Task: estimate the transition-state theory on r²SCAN+rVV10 result for a single Na atom adsorbed on W(100) (remark: this method missed its lab check on barriers; the slab's magnetism may be an artefact; only a scale, as the barrier is under 3 kT).
Answer: rate per path of hopping in the easiest direction (250 °C) 1.2e+11 s⁻¹ and rate per path of hopping in the easiest direction (400 °C) 2.2e+11 s⁻¹

Q: What does transition-state theory on PBEsol with r²SCAN+rVV10's prefactor give for Co/ML-WS2 (single adatom) at 3% biaxial tension (remark: the same calculation in r2SCAN+rVV10 missed its lab check on barriers)?
A: The rate per path of hopping in the easiest direction (25 °C) is 0.0072 s⁻¹, the rate per path of hopping in the easiest direction (100 °C) is 6.8 s⁻¹, the rate per path of hopping in the easiest direction (250 °C) is 17000 s⁻¹ and the rate per path of hopping in the easiest direction (400 °C) is 1.2e+06 s⁻¹.

Q: What does transition-state theory on RPBE with r²SCAN+rVV10's prefactor give for a single Pd adatom on Re(0001) (remark: the same calculation in r2SCAN+rVV10 missed its lab check on barriers)?
A: The rate per path of hopping in the easiest direction (25 °C) is 1.2e+07 s⁻¹, the rate per path of hopping in the easiest direction (100 °C) is 1.4e+08 s⁻¹, the rate per path of hopping in the easiest direction (250 °C) is 2.4e+09 s⁻¹ and the rate per path of hopping in the easiest direction (400 °C) is 1.2e+10 s⁻¹.

Q: What does transition-state theory on RPBE with PBEsol's prefactor give for a single Nb atom adsorbed on Mo(100) (remark: the same calculation in r2SCAN+rVV10 missed its lab check on barriers)?
A: The rate per path of hopping in the easiest direction (25 °C) is 4e-07 s⁻¹, the rate per path of hopping in the easiest direction (100 °C) is 0.0026 s⁻¹, the rate per path of hopping in the easiest direction (250 °C) is 55 s⁻¹ and the rate per path of hopping in the easiest direction (400 °C) is 14000 s⁻¹.

Q: What does transition-state theory on r²SCAN+rVV10 with PBEsol's prefactor give for a single S adatom on Ru(10-10) (remark: this method missed its lab check on barriers; the slab's magnetism may be an artefact)?
A: The rate per path of hopping in the easiest direction (25 °C) is 460 s⁻¹, the rate per path of hopping in the easiest direction (100 °C) is 47000 s⁻¹, the rate per path of hopping in the easiest direction (250 °C) is 9.1e+06 s⁻¹ and the rate per path of hopping in the easiest direction (400 °C) is 1.7e+08 s⁻¹.

Task: estimate the transition-state theory on r²SCAN+rVV10 result for a single Ti atom adsorbed on Mg(0001) (remark: this method missed its lab check on barriers; only a scale, as the barrier is under 3 kT).
Answer: rate per path of hopping in the easiest direction (25 °C) 2.3e+11 s⁻¹, rate per path of hopping in the easiest direction (100 °C) 3.6e+11 s⁻¹, rate per path of hopping in the easiest direction (250 °C) 5.9e+11 s⁻¹ and rate per path of hopping in the easiest direction (400 °C) 7.8e+11 s⁻¹

Q: What does transition-state theory on r²SCAN+rVV10 with PBEsol's prefactor give for a single Co adatom on Pt(111) under 1.5% of biaxial tension (remark: not checked against measurements; the slab's magnetism may be an artefact)?
A: The rate per path of hopping in the easiest direction (25 °C) is 1.2e+09 s⁻¹, the rate per path of hopping in the easiest direction (100 °C) is 6.2e+09 s⁻¹, the rate per path of hopping in the easiest direction (250 °C) is 4e+10 s⁻¹ and the rate per path of hopping in the easiest direction (400 °C) is 1.1e+11 s⁻¹.

Task: estimate the transition-state theory on r²SCAN+rVV10 with PBEsol's prefactor result for a single Al adatom on Ti(0001) under 3% of biaxial compression (remark: not checked against measurements; probably depends on the cell's size; the clean slab's structure differs between functionals).
Answer: rate per path of hopping in the easiest direction (25 °C) 1.1e+10 s⁻¹, rate per path of hopping in the easiest direction (100 °C) 3.7e+10 s⁻¹ and rate per path of hopping in the easiest direction (250 °C) 1.4e+11 s⁻¹

Task: estimate the transition-state theory on PBEsol with r²SCAN+rVV10's prefactor result for an Ag adatom on bare MgO(100) (remark: the same calculation in r2SCAN+rVV10 missed its lab check on barriers; only a scale, as the barrier is under 3 kT).
Answer: rate per path of hopping in the easiest direction (400 °C) 4.7e+10 s⁻¹

Q: What does transition-state theory on rev-vdW-DF2 with r²SCAN+rVV10's prefactor give for one Na adatom on H/Ge(100)-(2×1) with H–Ge–Ge–H dimers (remark: the same calculation in r2SCAN+rVV10 missed its lab check on barriers; it lies within the top layers, so is no ordinary adatom; only a scale, as the barrier is under 3 kT)?
A: The rate per path of hopping in the easiest direction (25 °C) is 2.7e+11 s⁻¹, the rate per path of hopping in the easiest direction (100 °C) is 4.1e+11 s⁻¹, the rate per path of hopping in the easiest direction (250 °C) is 6.8e+11 s⁻¹ and the rate per path of hopping in the easiest direction (400 °C) is 9e+11 s⁻¹.

Q: What does transition-state theory on r²SCAN+rVV10 give for an individual Mn adatom on Ir(111) at +1.5% (tensile) in-plane biaxial strain (remark: not checked against measurements)?
A: The rate per path of hopping in the easiest direction (25 °C) is 1.1e+09 s⁻¹, the rate per path of hopping in the easiest direction (100 °C) is 5.2e+09 s⁻¹, the rate per path of hopping in the easiest direction (250 °C) is 3.1e+10 s⁻¹ and the rate per path of hopping in the easiest direction (400 °C) is 8.2e+10 s⁻¹.

Task: estimate the transition-state theory on r²SCAN+rVV10 result for an Au adatom on bare InP(110) (remark: this method missed its lab check on barriers).
Answer: rate per path of hopping in the easiest direction (25 °C) 6.8e+08 s⁻¹, rate per path of hopping in the easiest direction (100 °C) 3.1e+09 s⁻¹, rate per path of hopping in the easiest direction (250 °C) 1.7e+10 s⁻¹ and rate per path of hopping in the easiest direction (400 °C) 4.5e+10 s⁻¹

Q: What does transition-state theory on HSE06//r²SCAN+rVV10 with r²SCAN+rVV10's prefactor give for Pd (isolated adatom) on ZrO2 (monoclinic, bare (-111) face) (remark: the same calculation in r2SCAN+rVV10 missed its lab check on barriers)?
A: The rate per path of hopping in the easiest direction (25 °C) is 820000 s⁻¹, the rate per path of hopping in the easiest direction (100 °C) is 1.8e+07 s⁻¹, the rate per path of hopping in the easiest direction (250 °C) is 5.8e+08 s⁻¹ and the rate per path of hopping in the easiest direction (400 °C) is 4.1e+09 s⁻¹.

Q: What does transition-state theory on RPBE with r²SCAN+rVV10's prefactor give for a single Au atom adsorbed on Nb(100) (remark: the same calculation in r2SCAN+rVV10 missed its lab check on barriers)?
A: The rate per path of hopping in the easiest direction (25 °C) is 48000 s⁻¹, the rate per path of hopping in the easiest direction (100 °C) is 1.5e+06 s⁻¹, the rate per path of hopping in the easiest direction (250 °C) is 7.8e+07 s⁻¹ and the rate per path of hopping in the easiest direction (400 °C) is 6.9e+08 s⁻¹.

Q: What does transition-state theory on r²SCAN+rVV10 give for a single Pb adatom on bare NiSi(010), in the setting Pnma, whose b is the shortest axis (remark: this method missed its lab check on barriers; the thin slab distorts; the surface is metastable, as it has a lower form)?
A: The rate per path of hopping in the easiest direction (25 °C) is 320 s⁻¹, the rate per path of hopping in the easiest direction (100 °C) is 28000 s⁻¹, the rate per path of hopping in the easiest direction (250 °C) is 4.6e+06 s⁻¹ and the rate per path of hopping in the easiest direction (400 °C) is 7.8e+07 s⁻¹.

Q: What does transition-state theory on PBEsol give for a single In atom adsorbed on Pd(111) (remark: the same calculation in r2SCAN+rVV10 missed its lab check on barriers; only a scale, as the barrier is under 3 kT)?
A: The rate per path of hopping in the easiest direction (250 °C) is 1.5e+11 s⁻¹ and the rate per path of hopping in the easiest direction (400 °C) is 2.4e+11 s⁻¹.